Computed values

According to B3LYP-D4/C-PCM, hydrolytic cleavage of the zirconium–oxygen bond of the ZrO2 model compound Zr(OH)3-OZr(OH)3 by H3O⁺ in aqueous acid (no further explicit waters, etchant at 1 mol/L, hydrolysis) (remark: this method missed its lab check; the metal has fewer neighbors than in many solids, so may react far more easily than its film; the metal may hold too few waters; with so few waters the barrier may be far off; ωB97M-V's barriers on metals are below measured ones; forms with a further bridge, which can be much lower, were left out) has a Gibbs energy rise at 25 °C (between the two points that set ωB97M-V's barrier) of 56.8 kJ/mol. According to HSE06 (partly with r²SCAN force constants) + T-matrix, Ce at the Mg position in rock-salt MgO (charge +2) (remark: not checked against measurements; the defect's scattering is probably a little low; a charged defect's resonance can depend on the cell's size) has a lowest resonant phonon-scattering frequency (sharp or broad, from the scattering phase shifts) of 4.2 THz. At the hybrid DFT (HSE06) level, Cl at the O position in cubic Y2O3 (charge 0, spin 1/2, about C1 symmetry, nucleus: O with 4 Y at 2.22 to 2.30 Å, 4.24 Å from the atom with the most spin) shows a net p spin on the atom (in its PAW sphere) of 0.008 electrons. According to rev-vdW-DF2, the reaction cyclo[CH(SiCl3)CHCHCHCH]* → cyclo[CH(SiCl2)CHCHCHCH]* + Cl* on Mo/Si-terminated tetragonal MoSi2(110) (remark: not checked against measurements) has a reaction energy (each species adsorbed separately) of -1.52 eV. According to harmonic transition-state theory on rev-vdW-DF2, H2* dissociation to 2 H* on the Ir(211) surface covered with 2.2 EtCp per nm² (1.82 nm² cell) (remark: this method missed its lab check on clean surfaces' barriers; the saddle is mainly another motion than the bond's breaking) has a log10 of the forward rate constant in s⁻¹ (200 °C) of 10.5, a log10 of the forward rate constant in s⁻¹ (300 °C) of 10.6, a log10 of the forward rate constant in s⁻¹ (400 °C) of 10.7 and a log10 of the backward rate constant in s⁻¹ (300 °C, per site at unit coverages) of 2.1. According to DFT (r2SCAN), an O atom (bonded to 3 Ga at 1.84 to 2.14 Å) in amorphous Ga2O3 (defect-free, quenched sample 8) (remark: such values missed their lab check; a learned potential made the glass) has a quadrupole coupling C_Q of ¹⁷O of 4.77 MHz and a field-gradient asymmetry η of 0.80. According to DFT (r2SCAN), an N vacancy with added H near the interface of SiO2 on the polar faces of GaN (5.9 Å into the GaN from interface 2, the N face, (000-1), of GaN against SiO2) (remark: one site in one model; shallow levels aren't counted; the passivant doesn't stay bonded at the defect) has a stable charge with the Fermi level at the VBM of GaN of 2 e and a stable charge with the Fermi level at the CBM of GaN of 0.00 e. According to PBEsol on HSE06 geometries, N on O's site next to Y on Zr's site in HfZrO4 [Pc] (polar orthorhombic phase, Hf and Zr in alternate (001) planes, charge +3, spin 1/2, on the O site with 1 Hf and 2 Zr at a mean 2.11 Å, about C1 symmetry, nucleus: Zr with 7 O at 2.07 to 2.36 Å, 3.2 Å from the atom with the most spin) (remark: the isotropic part lacks core polarization) has an axial ⁹¹Zr hyperfine coupling b (A∥ = a + 2b) of -3.41 MHz. At the DFT (r2SCAN) level, cleavage on the (0001) plane of VSi2 [P6222] (C40 structure, cut between atomic planes 2.11 Å apart, with V and Si outermost on both sides) (remark: r2SCAN probably overstates the clean faces' magnetism) shows a rigid separation energy (at a rigid opening of 0.15 Å) of 0.183 J/m², a rigid separation energy (at a rigid opening of 0.3 Å) of 0.619 J/m², a rigid separation energy (at a rigid opening of 0.45 Å) of 1.154 J/m², a rigid separation energy (at a rigid opening of 0.51 Å) of 1.387 J/m², a rigid separation energy (at a rigid opening of 0.6 Å) of 1.736 J/m² and a rigid separation energy (at a rigid opening of 0.8 Å) of 2.455 J/m². According to optB88-vdW//rev-vdW-DF2, bond scission in SiH3N(CH3)2* to give N(CH3)2* and SiH3* on Si-terminated TaSi2(10-12) with a pre-existing Cl adlayer of 7.9 atoms per nm² (1.53 nm² cell) (remark: the same calculation in rev-vdW-DF2 missed its lab check on clean surfaces' barriers; the layer has a lower arrangement that the search missed; the surface itself rearranges; the layer rearranges into a higher form than its reference, and a lower one may exist; may include a further rebuilding of the surface) has an energy of the transition state less that on the clean surface, both relative to the gas of 1.23 eV. According to r²SCAN + Kubo-Greenwood on PBEsol geometries, randomly distributed substitutional Ru on Rh sites in cubic Rh [Fm-3m, cubic] (5.8 per 100 lattice sites, atoms at rest, averaged over directions) has a residual resistivity of 3.0 μΩ cm and a residual resistivity per defect concentration of 0.52 μΩ cm per % of sites. At the r²SCAN on HSE06 geometries level, Sr at the Al position in w-AlN (charge +1, spin 1, about Cs symmetry, nucleus: N with 3 Al at 1.90 to 1.94 Å and 1 Sr at 2.30 Å, with the most spin, mean of 2 alike) shows a quadrupole coupling eQVzz/h of ¹⁴N of 4.55 MHz and a net spin on the atom (in its Voronoi cell) of 0.709 electrons. According to ωB97M-V/C-PCM//B3LYP-D4, Si nitride Si-N bond cleavage by OH⁻ (SiF3-NHSiH3 cluster, aqueous phase) (4 further explicit waters, etchant at 1 mol/L, associative path) (remark: this method missed its lab check; the change with temperature is unreliable; ωB97M-V's Si-N barriers are far below those from measured etch rates) has a log10 of the Eyring rate per bond in s⁻¹ (80 °C, 1 mol/L of etchant) of 4.2. According to RPBE at r²SCAN's lattice, vanadium (V, which isn't a vacancy) on Si's site next to interstitial C in 4H-SiC [P63mc] (4H polytype, charge +3, Cs symmetry) has a mean distance from C to 2 C neighbours (for the defect's C) of 1.419 Å. According to r²SCAN+rVV10, a Si dangling bond (backed by two Si and one Ge, a centre of the Pb family) near the interface of SiO2 on Si0.5Ge0.5(001) strained to Si (0.9 Å into the Si0.5Ge0.5 from interface 1, total charge 0, reaction: Si-F + H2O → Si-OH + HF) (remark: one path at one site in one model; the reactants have a lower arrangement; not checked against measurements) has a forward barrier of 0.89 eV and a reaction energy (final less initial state) of -0.04 eV. At the DFT (r2SCAN) level, interstitial Pd (Pd_i) diffusion in cubic NbC [Fm-3m, cubic] shows a Bader charge of Pd (in the lowest state) of -0.85 e, a magnetic moment of Pd (in the lowest state) of 0 μB, a relaxation volume (in the lowest state) of 19.8 Å³, a shortest Pd-C distance (in the lowest state) of 2.13 Å and a shortest Pd-Nb distance (in the lowest state) of 2.47 Å. At the PBEsol on HSE06 geometries level, a pair made of Fe at the Ga position and B at the Ga position in wurtzite GaN [P63mc, hexagonal] (charge +1, spin 3, about C1 symmetry, nucleus: B with 3 N at 1.52 to 1.53 Å, part of the defect, 3.16 Å from the atom with the most spin) (remark: a state with opposed spins is lower; not HSE06's ground state) shows an isotropic ¹¹B hyperfine coupling a of 1.70 MHz, an axial ¹¹B hyperfine coupling b (A∥ = a + 2b) of 0.61 MHz, a quadrupole coupling eQVzz/h of ¹¹B of 3.39 MHz and a net spin on the atom (in its Voronoi cell) of 0.017 electrons. According to ωB97X-D3(BJ), gaseous TeH(NiPr2) (name: (diisopropylamido)hydridotellurium) has a zero-point energy of 5.518 eV. According to transition-state theory on r²SCAN+rVV10 with RPBE's prefactor, a single Ag adatom at a close-packed step of Ni(100) (remark: this method missed its lab check on barriers) has a rate per path of descending the step by a hop (25 °C) of 0.030 s⁻¹, a rate per path of descending the step by a hop (100 °C) of 18 s⁻¹, a rate per path of descending the step by a hop (250 °C) of 27000 s⁻¹ and a rate per path of descending the step by a hop (400 °C) of 1.5e+06 s⁻¹. At the PBE0-D3(BJ)//ωB97X-D3(BJ) level, the gas-phase ion-pair formation e⁻ + LaCp2(SiH3) → LaCp(SiH3)⁺ (rearranged) + Cp⁻ + e⁻ (remark: not checked against measurements) shows a thermochemical threshold energy at 0 K of 7.49 eV. According to LAK on r²SCAN geometries, a Zn atom (bonded to 4 O; 3.95 Å from the defect) at interstitial H (charge +1; as a hydroxyl; nearest metals Ga at 2.3 Å, Zn at 2.3 Å, Zn at 2.7 Å, Ga at 2.8 Å and In at 3.0 Å) in low-density non-crystalline InGaZnO4 (mass density 5.53 g/cm³) (remark: such values missed their lab check; a learned potential made the glass) has a quadrupole coupling C_Q of ⁶⁷Zn of -20.2 MHz. At the r²SCAN+rVV10//rev-vdW-DF2 level, RuCl2(CO)3* → RuCl(CO)3* + Cl* on Ru(0001) already carrying 3.9 × 10¹⁴ CH3/cm² (1.02 nm² cell) (remark: the same calculation in rev-vdW-DF2 missed its lab check on clean surfaces' barriers; it may split as it lands) shows an activation barrier from the adsorbed reactant of 0.11 eV. According to hybrid DFT (HSE06), a pair made of Mg at the Si position and Ga at the Si position in α-quartz SiO2 [P3221, trigonal] (in its lowest form at each charge) (remark: depends on the cell's size; not checked against measurements) has a relaxation volume (charge -1, Fermi level at the valence band top) of 36.2 Å³, a relaxation volume (charge -1, Fermi level at the conduction band bottom) of 19.3 Å³, a slope of the formation energy with tensile biaxial strain in the (001) plane (charge -1, Fermi level at the valence band top) of -197 meV/%, a slope of the formation energy with tensile strain under uniaxial stress along [100] (charge -1, Fermi level at the valence band top, minimum over orientations) of -124 meV/% and a slope of the formation energy with tensile strain under uniaxial stress along [100] (charge -1, Fermi level at the valence band top, maximum over orientations) of -40 meV/%. At the ωB97M-V/SMD//B3LYP-D4 level, the first intermediate in the aqueous cleavage of the Si-N bond of SiH(OH)2-NHSiH3 (a cluster model of silicon nitride) by HF2⁻ with NH4⁺ (3 further explicit waters, etchant at 1 mol/L, its parts already together, associative path; at this point: adduct) shows a Si-N Wiberg bond order (bond to the leaving group) of 0.76, an intrinsic atomic orbital charge on the central Si of 1.62 e, an intrinsic atomic orbital charge on the leaving N of -1.18 e and a Si-F Wiberg bond order (new bond) of 0.44. At the optB88-vdW//rev-vdW-DF2 level, CH3NCH* dissociating to CH2NCH* + H* on Al/Cu-terminated η2-CuAl(001) (b < c < a) (remark: not checked against measurements) shows a reaction energy (each species adsorbed separately) of 0.30 eV. At the r²SCAN+rVV10 level, polar orthorhombic (Pca21) HfO2 with Sc on 6.25% of the cation sites and H on 3.12% of the anion sites (stress-free, one quasi-random Hf30Sc2O62H2 cell, uniform polarization reversal with oxygen crossing the cation planes, through Pbcm) (remark: not checked against measurements) shows a switching barrier of 157.6 meV per formula unit, an energy of the reversed state relative to the start, with the dopants left in place of -0.1 meV per formula unit and a spontaneous polarization (half the charge switched along c) of 66.8 μC/cm². At the DFT (r2SCAN) level, an O vacancy holding one H in amorphous In-Hf oxide (In:Hf = 5:1) (remark: a learned potential made the glass; not checked against measurements) shows a standard deviation over sites of the reaction energy per H of filling the vacancy from H2 gas (charge 0 when empty and +1 when filled, Fermi level at the conduction band minimum) of 0.40 eV and a standard deviation over sites of the reaction energy per H of filling the vacancy from H2 gas (charge +2 when empty and +1 when filled, Fermi level at the conduction band minimum) of 0.59 eV. At the r²SCAN+rVV10 level, Sn(NMe2)4 adsorbed on bare TiN(111), ending in Ti (coverage 1.08 per nm², reacted: split into SnC6H16N3 (on Ti), C2H6N (on Ti) and 2 × H (on Ti), 1 Sn-N and 2 C-H bonds opened) (remark: the slab's magnetism is unchecked; the slab's magnetism is probably much exaggerated) shows a nonlocal dispersion term of the adsorption energy of -1.32 eV. At the hybrid DFT (HSE06) level, interstitial H near the interface of Al2O3 on cation-terminated In0.5Ga0.5As(001) (0.6 Å into the amorphous Al2O3 from interface 1, the upper cation-terminated (001) face of In0.5Ga0.5As against Al2O3, bonded to 1 O at charge +1, bonded to 1 O at charge -1) (remark: one site in one model; includes a wider rearrangement of the stack; the H stays a proton, with its electrons on the stack's own atoms; not converged with the cell's size; this method missed its lab check) shows an effective correlation energy U (charge 0) of -1.02 eV. According to RPBE, CuBe [Pm-3m] (in tension along [111], other stresses relaxed) (remark: past the first instability in r2SCAN) has a true tensile stress (at 27.5% tensile strain) of 22.8 GPa. At the PBEsol on HSE06 geometries level, Te at the O position in cubic In2O3 (charge +1, spin 1/2, about C1 symmetry, nucleus: In with 6 O at 2.12 to 2.25 Å, 4.24 Å from the atom with the most spin) (remark: this charge is never the stable one; the isotropic part lacks core polarization) shows an isotropic ¹¹⁵In hyperfine coupling a of 170 MHz and an axial ¹¹⁵In hyperfine coupling b (A∥ = a + 2b) of 4.92 MHz. According to ωB97M-V//ωB97X-D3(BJ), the gas-phase oxidative addition of PH3 to Rh(Me-amd)(CO) to give RhH(Me-amd)(PH2)(CO) (Me-amd: N,N'-dimethylacetamidinate) (remark: this method missed its lab check on transition metals' reaction enthalpies; the bond is only partly broken in the product) has a reaction enthalpy at 298 K of -119.7 kJ/mol, a Gibbs energy of reaction at 100 °C and 1 bar of -60.6 kJ/mol, a Gibbs energy of reaction at 200 °C and 1 bar of -44.5 kJ/mol, a Gibbs energy of reaction at 300 °C and 1 bar of -28.6 kJ/mol and a Gibbs energy of reaction at 400 °C and 1 bar of -12.9 kJ/mol.